amorphous SiO₂ with 1.4 free OH groups per square nanometre, ligand transfer O* + BBr3 → O-BBr2* + Br*, which hands Br to a top Si atom (originally bonded to 4 O), 1.45 nm² surface cell / transition-state theory on rev-vdW-DF2//r2SCAN+rVV10 (remark: not checked against measurements; one patch of a glass that a learned potential made; the site is in a strained three-membered ring; the surface is metastable, as it has a lower form) / log10(rate/s⁻¹) per free site, from the gas at 1 Torr and 150 °C 1.7 / log10(rate/s⁻¹) per free site, from the gas at 1 Torr and 250 °C 1.5 / log10(rate/s⁻¹) per free site, from the gas at 1 Torr and 350 °C 1.5 / log10 of the unimolecular rate constant in s⁻¹ at 150 °C, adsorbed state to transition state 9.3 / log10 of the unimolecular rate constant in s⁻¹ at 250 °C, adsorbed state to transition state 9.9 / log10 of the unimolecular rate constant in s⁻¹ at 350 °C, adsorbed state to transition state 10.3